First-principles data

Compound & Case & Theory & Computed widest gap near the Fermi level [eV] & Computed gap between filled and empty levels [eV] \\
\hline
HfZrS2Se2 & sheet & HSE & 1.577 & 1.577 \\